formula; system; functional; remark; Bader charge on Ga [e]; total ligand charge from Bader analysis [e]; outward shift of the Ga atom [angstrom]; shortest bond length between the Ga atom and the surface [angstrom]; number of unbroken bonds between the Ga atom and the surface
pristine β-Ga2O3(010); top Ga atom (originally bonded to 3 O) carrying 1 OiPr (the surface has 1 H on its O atoms), 1.37 nm² supercell; r2SCAN+rVV10; "a state may be metastable; the surface is metastable, as it has a lower form"; 1.93; -0.58; 0.37; 1.78; 3